Computed values

## SnSi4C5 in P3m1, neutral Si vacancy (site 1 of 4), 30-atom cell
HSE06 hybrid DFT results
remark: doubtful: the moment doesn't fit the electron count, so bands are partly filled on this k-mesh
cell spin magnetic moment: 1.111 μ_B
highest spin moment of any atom: 0.365 μ_B